First-principles data

r²SCAN gives Ga3In2La3O12 (Ia-3d, No. 230) a bulk modulus of 149 GPa.

r²SCAN gives Ga4Mn2Zr (I4/mmm, No. 139) a bulk modulus of 98 GPa.

r²SCAN gives Ca3WN4 (Pmn21) a bulk modulus of 86 GPa.

r²SCAN predicts that Ni6GaSn (P4/mmm) has a bulk modulus of 193 GPa.

r²SCAN predicts that SnCu2Hf2 (Cmmm, No. 65) has a bulk modulus of 129 GPa.

r²SCAN predicts that Ti4NbNi (P4/mmm) has a bulk modulus of 138 GPa.

r²SCAN predicts that NiMn3Nb2 (P6_3/mmc, No. 194) has a bulk modulus of 134 GPa.

r²SCAN predicts that HfSc2MgO6 (R3, No. 146) has a bulk modulus of 175 GPa.

r²SCAN gives InScLa2O6 (P2_1/c, No. 14) a bulk modulus of 163 GPa.

r²SCAN gives Ru3HfC (Pm-3m, No. 221) a bulk modulus of 285 GPa.

r²SCAN gives TaCoAu (I4mm) a bulk modulus of 213 GPa.

r²SCAN gives AlHfSc2 (P4/mmm, No. 123) a bulk modulus of 82 GPa.

r²SCAN predicts that In5Zn2Sc4 (P2/m, No. 10) has a bulk modulus of 71 GPa.

r²SCAN+rVV10 predicts that C4H20B20Te4 (P-1, No. 2) has a bulk modulus of 12 GPa.

r²SCAN gives Ba3BiO6 (P21/c) a bulk modulus of 82 GPa.

r²SCAN predicts that Zn2Pt9Zr (P4/mmm, No. 123) has a bulk modulus of 236 GPa.

r²SCAN+rVV10 predicts that C9H21Bi (Pc, No. 7) has a bulk modulus of 9 GPa.

r²SCAN gives AlPt6Pd (P4/mmm, No. 123) a bulk modulus of 248 GPa.

r²SCAN+rVV10 predicts that GaCa2GeP (P2_1/m, No. 11) has a bulk modulus of 44 GPa.

r²SCAN gives ZnCuSrSi2 (I-4m2, No. 119) a bulk modulus of 82 GPa.

r²SCAN predicts that SnGe3O8 (Immm, No. 71) has a bulk modulus of 234 GPa.

r²SCAN gives Zr3Sc5N8 (R-3m, No. 166) a bulk modulus of 231 GPa.

r²SCAN gives VTiC2 (P6_3/mmc, No. 194) a bulk modulus of 281 GPa.

r²SCAN gives Co5YP3 (Pnma, No. 62) a bulk modulus of 197 GPa.

r²SCAN gives Al6PtY2Si4 (R-3m, No. 166) a bulk modulus of 92 GPa.

r²SCAN predicts that Cu3As (I-43d, No. 220) has a bulk modulus of 113 GPa.

r²SCAN+rVV10 predicts that C7H16NPSi (P2_1/m, No. 11) has a bulk modulus of 8 GPa.

r²SCAN predicts that Zn2CuZr3 (P4/mmm, No. 123) has a bulk modulus of 116 GPa.

r²SCAN predicts that CoB (I4_1/amd, No. 141) has a bulk modulus of 309 GPa.

r²SCAN gives TmNaS2 (R-3m, No. 166) a bulk modulus of 52 GPa.

r²SCAN+U predicts that HfCrSr2O6 (I4/m, No. 87) has a bulk modulus of 177 GPa.

r²SCAN gives PtCoGe2 (P2_1/m, No. 11) a bulk modulus of 170 GPa.